DFT results

SiO2 (amorphous, free surface OH: 1.4 nm⁻²), etch step (*O)3Si(OH) + HF(g) → (*O)3SiF + H2O(g) (HF replacing OH), at the Si that starts bonded to O at 1.62, O at 1.63, O at 1.65 and O at 1.66 Å, whose 1.62 Å bond breaks, 1.45 nm² cell; HSE06-D3(BJ)//r2SCAN+rVV10 (remark: not checked against measurements; one patch of a glass that a learned potential made; one site of one small amorphous model; the surface is metastable, as it has a lower form); adsorption energy E_ads before reaction (negative = exothermic) -0.43 eV; overall reaction energy (isolated reactants to isolated products) -0.36 eV; reaction energy from separated reactants to adsorbed products -0.41 eV; E_des of the gaseous product 0.05 eV
H-terminated Si(001)-(2×1) stepped surface whose SB step edges are not rebonded, reaction SiH2(g) + H* → SiH3* (insertion in a surface bond) at a surface Si atom at a step's edge, 4.73 nm² cell; ωB97M-V//r2SCAN+rVV10 (remark: not checked against measurements; a structure isn't fully relaxed); E_ads before reaction (negative = bound) -0.90 eV; overall reaction energy, from the separated reactants to the product -2.55 eV